Calculated properties

With LDA (VWN), we obtain for Pt2RhCo4Ni in P4/mmm an average DOS within approximately ±0.2 eV of the Fermi level of 1.298 states/eV per atom, a spin polarization around the Fermi energy of -40.42 % and a largest single-site spin moment (m_max) of 1.727 μ_B.
With r²SCAN, we obtain for MnGa2S2Se2 in P1 an electron effective mass m* of 0.74 m_0.
With PBEsol, we obtain for LaPdCuZn in R3m an atomic volume of 19 A^3/atom.
Calculations on BeCdHgTe3 in P3m1 with r²SCAN yield a hole eff. mass (directional harmonic avg.) of 0.187 m_0, a G_VRH of 16.95 GPa, a Young's modulus (Voigt–Reuss–Hill average) of 45.09 GPa, an elastic tensor component C11 of 64.81 GPa and an elastic tensor component C12 of 31.70 GPa.